Computed values

Q: What does PET-OMAD-S (machine-learned potential) give for Ag2Sc2Te3Se [Pc]?
A: The lowest zone-center optical phonon frequency (negative if imaginary) is 17.73 1/cm.

Q: What does PET-OMat-S (machine-learned potential) give for Al4 Co1 Ir1 Ni2 [I4mm, no. 107]?
A: The lowest zone-center optical phonon frequency (negative if imaginary) is 126.9 1/cm.